Calculated properties

## (100)-oriented Si substrate (2×1, every dimer atom bonded to one H) relative to an amorphous SiO₂ substrate (4.1 OH/nm²), initial uptake of bis(cyclopentadienyl)dihydridomolybdenum with no inhibitor, partial pressure of the precursor: 10 Pa
transition-state theory on optB88-vdW//r2SCAN+rVV10 (no better than guessing on published processes) results
remark: r2SCAN+rVV10 missed its lab check on sticking probabilities; first steps on ideal surfaces, not a film's selectivity; one patch of a glass that a learned potential made; the slab has a lower form; this approach missed its lab check on selectivity; uptake on H-terminated Si is rough; uptake on SiO2 may be too high
log10 relative uptake rate (H-terminated Si vs. SiO₂, 350 °C): -8.3